* tetragonal Y-Pt-Bi compound Y₂Pt₂Bi (P4/mbm): HSE06 (remark: doubtful: it includes the strain energy of another functional's geometry) enthalpy of formation -1.24 eV atom⁻¹
* Sn₂HfF₈ (tin hafnium fluoride), gallium atom occupying a tin lattice site (Ga(Sn)) in a sheet, 1 in 8: BLYP (remark: doubtful: it includes the strain energy of another functional's geometry) energy of substitution 1.30 eV
* monoclinic Ti-Co-Ni-Al compound Ti₄CoNiAl₅ (Pm): r²SCAN mean interatomic distance between cobalt and its 9 nearest neighbouring atoms 2.482 Å, mean interatomic distance between nickel and its 9 nearest neighbouring atoms 2.506 Å
* MgZn2CoF8 (P-1): r2SCAN+rVV10 calculated energy band gap 1.94 eV
* orthorhombic ordered In₀.₅Al₀.₅P₀.₅Sb₀.₅ (Pmm2): r²SCAN calculated widest DOS gap near the Fermi level EF 0.580 eV, calculated energy of the lowest unoccupied state relative to the highest occupied state 0.580 eV
* cubic CaLa₂O₄ (calcium lanthanum oxide) (Fd3̄m), nitrogen atom occupying an oxygen lattice site (N(O)), 1 in 32: r²SCAN energy of substitution 5.79 eV
* rhombohedral Fe-Ni compound FeNi₆ (R3̄), (101̄1) facet, 8.2 Å film: r2SCAN+rVV10 DOS near EF (about ±0.2 eV) 1.058 states/eV per atom, spin polarization P close to the Fermi level -68.11 %, max. atomic spin moment ms 3.149 μB
* AgBSe2, Al substituting for B in a sheet, 1 in 8: r2SCAN+D3(BJ) (remark: doubtful) electron affinity χ 3.84 eV